Simulation summary

According to rev-vdW-DF2, the band of the C-H stretch of CH2 bonded to C and N (the higher in wavenumber of 2 such; one mode per cell) at the reacting site before the step O-Hf(NEtMe)(OH)2* + H2O → O-Hf(OH)3* + HNEtMe (earlier: Hf(NEtMe)4 binds at O-H and loses NEtMe as HNEtMe, then H2O replaces the grafted group's NEtMe with OH, releasing HNEtMe (twice)) on α-cristobalite SiO2(101) with 4.9 single silanols per nm² (1.6 nm² cell) (remark: not checked against measurements) has an integrated IR absorption intensity per cell, polarised along the surface normal of 0.8 km/mol. According to r2SCAN+rVV10, Nb_4 on clean α-Al<sub>2</sub>O<sub>3</sub>(0001) (lowest in energy among the flat-lying isomers) (remark: the flat form isn't level) has a shortest intracluster Nb–Nb distance of 2.46 angstrom, a distance to the nearest surface O atom of 2.13 angstrom, a Bader net charge on the supported cluster (positive = electron-deficient) of 1.60 e, a Hirshfeld-partitioned net spin moment on the supported cluster of 1.7 Bohr magnetons and an adhesion energy of the cluster to the support, without cluster relaxation energy (positive = attractive) of 8.59 eV. According to LAK ΔSCF on r2SCAN geometries, an O atom (bonded to 2 Zr at 1.99 to 2.15 Å and 1 Ti at 2.09 Å; 3.0 Å from the defect's centre; 1.9 Å into the orthorhombic Hf0.5Zr0.5O2 from the electrode's outer plane that the polarization points towards) at interstitial H (1.8 Å into the orthorhombic Hf0.5Zr0.5O2 from the electrode's outer plane that the polarization points towards) in a stack of orthorhombic Hf<sub>0.5</sub>Zr<sub>0.5</sub>O<sub>2</sub> slab between the (111) surfaces of two TiN electrodes (remark: atoms' shifts narrowly missed their lab check; one small model of the interface; the stack's own moments are left out; the shift's zero is unsure by a few tenths of an eV) has an O 1s binding-energy shift relative to the defect-free orthorhombic Hf<sub>0.5</sub>Zr<sub>0.5</sub>O<sub>2</sub> mean line, 3–5.5 Å from the metal interface of -1.03 eV. According to harmonic transition-state theory on RPBE//rev-vdW-DF2, the surface reaction CH<sub>2</sub>CCH_ads → CH<sub>2</sub>C_ads + CH_ads over Pt(111) (remark: the barrier may be far too high, as the top wasn't joined to the reactant; no saddle, as the path falls straight to the products) has a log10 of the forward rate coefficient in s⁻¹ at 200 °C of 1.4, a log10 of the forward rate coefficient in s⁻¹ at 300 °C of 3.4, a log10 of the forward rate coefficient in s⁻¹ at 400 °C of 4.9 and a lg(k<sub>rev</sub>/s⁻¹) at 300 °C, site-normalised, unit coverages of -2.1. At the r2SCAN+rVV10 level, Pca2₁ HfO<sub>2</sub> with Ca on 3.12% and W on 3.12% of the cation sites (no applied stress, Hf<sub>30</sub>CaWO<sub>64</sub> quasirandom supercell (one configuration), homogeneous reversal via polar-spacer layer interchange) (remark: another path to the same state is lower) shows a V<sub>TS</sub> per cation of 35.35 Å³ and a calculated bandgap (at the transition state) of 3.32 eV. At the DFT (PBEsol) level, diffusion of the pair of substitutional Mo and a vacancy on Al sites along the (112)[1-10] symmetric tilt grain boundary in θ-CuAl2 (remark: not checked against measurements; the defect's lowest form includes an antisite, and might come apart; a path might leave an antisite behind; a lower path may exist) shows a diffusion barrier along [1-10] of 2.08 eV, a diffusion barrier along [11-1] of 2.08 eV, a lowest-direction migration energy relative to bulk of 0.77 eV and a migration barrier in the easiest direction minus the bulk's, plus the segregation energy of -0.47 eV. At the LAK on r2SCAN geometries level, an O atom (bonded to 2 Ga and 1 Zn; to 1 In, 2 Ga and 1 Zn without the defect; 1.81 Å from the defect) at interstitial H (charge -1; as a hydroxyl; nearest metals Ga at 2.5 Å, Ga at 2.6 Å, Ga at 2.6 Å, In at 2.8 Å and In at 2.8 Å) in a-In–Ga–Zn–O with cation ratio In:Ga:Zn = 3:2:1 (remark: such values missed their lab check; a learned potential made the glass; it may ionize in a larger cell; metals trap two of the electrons, and in HSE06 such forms are almost never as stable as charge +1; includes a lasting rearrangement of the glass; the sign means little, as η is near 1) shows a ¹⁷O quadrupolar coupling constant C_Q of -3.32 MHz. According to LC-ωPBE-D3(BJ)/SMD//B3LYP-D4, Si–N bond hydrolysis of the Si₃N₄ cluster model Si(NHSiH<sub>3</sub>)<sub>2</sub>F–NHSiH<sub>3</sub> in water, assisted by CH₃COOH (3 extra explicit H2O, [etchant] = 1 M, associative pathway) (remark: this method missed its lab check; ωB97M-V's Si-N barriers are far below those from measured etch rates) has a Gibbs free energy barrier at 25 °C (largest rise from the reactants or any preceding minimum) of 44.7 kJ/mol and a log10 of the reaction rate per bond in 1/s from the Eyring equation at 25 °C with 1 M etchant of 5.0. According to HSE06 hybrid DFT, a Si dangling bond (backed by two N and one O) with an added NH<sub>2</sub> near the Si<sub>4</sub>O<sub>5</sub>N<sub>2</sub>/Si(001) interface (4.1 Å deep in a-Si<sub>4</sub>O<sub>5</sub>N<sub>2</sub>, measured from interface 1) (remark: one site in one model; the site was built around H, so may be tight; a lower structure may be missing; the passivant also bonds to other atoms; not checked against measurements) has a reaction energy for passivation exchanging atoms with gas-phase N<sub>2</sub> and H<sub>2</sub>, Fermi level at mid-gap of Si, exothermic negative of -1.29 eV and a NH<sub>3</sub> passivation energy E<sub>pass</sub> with 1/2 H<sub>2</sub> evolved (E<sub>F</sub> = E<sub>v</sub> + E<sub>g</sub>/2 of Si, exothermic if negative) of -0.18 eV. At the HSE06-D3//r2SCAN+rVV10 level, SiMe3F adsorbed on bare monoclinic HfO2(-111) (molecularly adsorbed at 0.76 per nm²) (remark: not checked against measurements; at best metastable, as a reacted form is lower in r2SCAN+rVV10) shows an adsorption energy (negative if bound) of -1.16 eV. At the r2SCAN meta-GGA level, bismuth on the phosphorus sublattice at the P-core 30° Shockley partial dislocation in cubic indium phosphide [#216] (Burgers vector 1/6⟨112⟩, line along ⟨110⟩, glide plane (111), core structure: glide set, with its core atoms paired along the line, one defect per 16.7 Å of line) shows a Bi nearest-neighbour distance at the dislocation core (q = 0) of 2.83 angstrom, a Löwdin Q(Bi), core site, charge state 0 of -0.05 e, a distance of the lowest-energy site from the dislocation core centre, charge state 0 of 3.6 angstrom and an excess Voronoi volume, in the undecorated dislocation core, of the lowest-energy site for defect charge 0 of 5.9 %. According to r2SCAN+rVV10, an MFM capacitor at V = 0 (film: Pca21 ZrO<sub>2</sub> (001), both electrodes: Au (111)) (8 cation monolayers, single-domain state, abrupt contacts to face-centred cubic Au strained onto the film, P defined relative to centrosymmetric cubic fluorite) (remark: not checked against measurements; an electrode reconstructed) has an out-of-plane electric field E<sub>film</sub> (negative if opposed to the polarization P) of 1.1 MV/cm.